DFT results

## SrLaMn2O6 (Imm2)
r²SCAN+U results
electrons per atom (filled shells, La 5d): 1.1
band centre from the Fermi level (filled shells, La 5d): -3.85 eV
electrons per atom (filled shells, La 4f): 0.2
band centre from the Fermi level (filled shells, La 4f): -2.91 eV
electrons per atom (filled shells, Mn 3d): 4.8
band centre from the Fermi level (filled shells, Mn 3d): -4.48 eV

## CoNSe (C2/m, no. 12)
r²SCAN+rVV10 results
plasma frequency: 1.10 eV
rms Fermi velocity: 1.38 ×10⁵ m/s
resistivity times mean free path: 62.1 ×10⁻¹⁶ Ω m²
lowest plasma frequency: 0.10 eV
highest plasma frequency: 1.70 eV
resistivity times mean free path along best axis: 28.3 ×10⁻¹⁶ Ω m²

## SrPdGe₃ (I4mm, no. 107)
DFT (r2SCAN) results
colour CIELAB (L*): 75
colour CIELAB (a*): 3
colour CIELAB (b*): -3
colour CIELAB (C*): 4

## PdPtZn (Cmmm, no. 65)
DFT (r2SCAN) results
mean Bader charge (Pd): -0.13 e
mean Bader charge (Pt): -0.48 e
mean Bader charge (Zn): 0.61 e

## KLiInAs₂ (C2/m, no. 12)
r²SCAN+rVV10 results
distance to the next valence band: 0.35 eV

## Tl₃ThF₇ (Cmcm, no. 63)
DFT (r2SCAN) results
electron density of states mass: 0.73 m_e
effective density of conduction states at 300 K: 1.6e+19 per cm³
distance to the next conduction band: 0.40 eV
hole mass: 1.2 m_e
hole density of states mass: 4.1 m_e
effective density of valence states at 300 K: 2e+20 per cm³

## Ba₄Sn₅Ge₂ (P2/m, no. 10)
DFT (r2SCAN) results
nearest neighbours (Ge–Ge): 2.50 Å
nearest neighbours (Sn–Ge): 2.73 Å
nearest neighbours (Sn–Sn): 2.95 Å
nearest neighbours (Ba–Sn): 3.60 Å

## Ca₃AgGe₃ (C2/m, no. 12)
DFT (r2SCAN) results
electrons per atom (filled shells, Ag 4d): 9.8
band centre from the Fermi level (filled shells, Ag 4d): -5.20 eV
electrons per atom (filled shells, Ge 4s): 1.6
band centre from the Fermi level (filled shells, Ge 4s): -8.41 eV
electrons per atom (filled shells, Ge 4p): 3.7
band centre from the Fermi level (filled shells, Ge 4p): -2.25 eV

## Mg₂MnSbO₆ (P2₁/m, no. 11)
hybrid DFT (HSE06) results
calculated least direct gap: 2.71 eV
calculated band gap with spin-orbit coupling: 2.51 eV

## Tb3NTe3 (P21/c)
r²SCAN+rVV10 results
elastic constant (C11): 95.6 GPa
elastic constant (C12): 28.9 GPa
elastic constant (C13): 48.7 GPa
elastic constant (C22): 88.7 GPa
elastic constant (C23): 41.2 GPa
elastic constant (C33): 77.0 GPa

## LaIrZn2 (Cmcm)
DFT (r2SCAN) results
elastic constant (C11): 140 GPa
elastic constant (C12): 55.9 GPa
elastic constant (C13): 105 GPa
elastic constant (C22): 115 GPa
elastic constant (C23): 47.7 GPa
elastic constant (C33): 93.8 GPa

## La₂Co₃RuSi₄ (P4̄m2, no. 115)
DFT (r2SCAN) results
magnetisation: 0.085 T
spin polarisation at Fermi level: 13 %